{"formula": "AsGaInSb", "sg": "C2/m", "xc": "DFT (PBEsol)", "mean bond length between the In site and its 8 nearest neighbours [Å]": 2.979}
{"formula": "GaInSb2", "sg": "C2/m", "xc": "DFT (PBE)", "mean bond length between the In site and its 8 nearest neighbours [Å]": 3.219}